compound	space group	theory	remark	bulk over shear modulus	longitudinal sound speed [km/s]	transverse sound speed [km/s]	mean sound speed [km/s]	Debye temperature [K]	minimum lattice thermal conductivity [W/(m K)]
kurgantaite (SrCaB5O9Cl·H2O)	-	DFT (r2SCAN)	-	1.67	7.13	4.12	4.57	623	1.8
Sc2Cu3Al	P63/mmc, #194	DFT (r2SCAN)	metallic, and in good metals electrons carry most of the heat	1.96	5.81	3.20	3.57	427	1.1
CsRb5Br6	C2/m	r2SCAN+rVV10	-	2.17	2.66	1.42	1.59	137	0.26
TaMoTe4	Pmn21	r2SCAN+rVV10	metallic, and in good metals electrons carry most of the heat	2.26	3.03	1.60	1.79	179	0.39
YbAg2	Imma, #74	DFT (r2SCAN)	metallic, and in good metals electrons carry most of the heat	3.23	3.05	1.43	1.61	170	0.42
V4WMo	F-43m, #216	DFT (r2SCAN)	metallic, and in good metals electrons carry most of the heat	2.60	6.15	3.10	3.48	429	1.2
Ba2Pd7Al12	P-6	DFT (r2SCAN)	metallic, and in good metals electrons carry most of the heat	2.94	4.92	2.38	2.68	305	0.79
Ag2InGaSe4	I-4	r2SCAN+rVV10	-	4.19	3.60	1.53	1.73	174	0.42
Ba2SiN2	Cmce, #64	DFT (r2SCAN)	metallic, and in good metals electrons carry most of the heat	2.63	3.99	2.00	2.25	239	0.57
SrSn2Bi	P4/mmm, #123	r2SCAN+rVV10	metallic, and in good metals electrons carry most of the heat	2.55	3.05	1.55	1.74	168	0.36
Sr2CaMg	I4/mmm	DFT (r2SCAN)	metallic, and in good metals electrons carry most of the heat	1.78	3.56	2.02	2.24	190	0.34
C4H10N4Na2O7	P-1	r2SCAN+rVV10	-	2.63	4.35	2.19	2.45	347	1.1
MgAg6Ga	P4/mmm, #123	DFT (r2SCAN)	metallic, and in good metals electrons carry most of the heat	3.56	3.80	1.72	1.93	223	0.60
BaRhBN	P4/nmm	DFT (r2SCAN)	metallic, and in good metals electrons carry most of the heat	2.67	4.71	2.35	2.64	313	0.83
lithium superoxide (LiO2)	Pbca, #61	DFT (r2SCAN)	-	2.08	6.40	3.47	3.87	546	1.7
Sr5Ca2	C2/c	DFT (r2SCAN)	metallic, and in good metals electrons carry most of the heat	1.88	3.13	1.75	1.94	154	0.26
ZrFe4B	P6/mmm, #191	DFT (r2SCAN)	metallic, and in good metals electrons carry most of the heat	1.97	6.26	3.45	3.84	496	1.4
MgPd9Al2	P4/mmm, #123	DFT (r2SCAN)	metallic, and in good metals electrons carry most of the heat	3.62	4.83	2.17	2.45	297	0.85
Ca3Ag2Zn4	C2/m, #12	DFT (r2SCAN)	metallic, and in good metals electrons carry most of the heat	2.62	3.75	1.89	2.12	224	0.53
Cu2CdGeSe2S2	C2, #5	DFT (r2SCAN)	-	2.58	4.53	2.29	2.57	276	0.66
Ba2Mg3AlGe4	P-4m2, #115	DFT (r2SCAN)	metallic, and in good metals electrons carry most of the heat	1.60	4.48	2.62	2.90	299	0.65
CuTe2I	P21/c, #14	r2SCAN+rVV10	-	1.79	2.48	1.40	1.56	147	0.30
VRuIrPt	Pmmm	DFT (r2SCAN)	metallic, and in good metals electrons carry most of the heat	1.56	6.02	3.54	3.92	486	1.3
Ag2MgTiS4	I-4, #82	DFT (r2SCAN)	-	4.68	4.50	1.84	2.08	219	0.57
YCuBN	P4/nmm	DFT (r2SCAN)	metallic, and in good metals electrons carry most of the heat	1.65	7.02	4.06	4.51	590	1.6
Mn2Te2Se	R-3m, #166	r2SCAN+rVV10	metallic, and in good metals electrons carry most of the heat	2.32	3.01	1.58	1.76	181	0.41
Cr2CoB2	P4/mbm, #127	DFT (r2SCAN)	metallic, and in good metals electrons carry most of the heat	1.42	8.49	5.12	5.66	812	2.4
CsMgAuS2	Cmme	r2SCAN+rVV10	-	2.13	2.94	1.58	1.77	176	0.38
HfNb2Mn3	P4/mmm	DFT (r2SCAN)	metallic, and in good metals electrons carry most of the heat	2.20	5.67	3.02	3.37	411	1.1
RbTl5Cl6	C2/m	r2SCAN+rVV10	-	3.38	2.43	1.12	1.26	118	0.25
TiNb3O6	R-3, #148	r2SCAN+U	-	2.07	7.09	3.84	4.29	541	1.5
VNiB	Cmcm, #63	DFT (r2SCAN)	metallic, and in good metals electrons carry most of the heat	1.60	8.25	4.82	5.34	752	2.2